* IrNiCuAl (F-43m): PET-OMat-S (machine-learned potential) cell volume per atom 12.7 Å^3/atom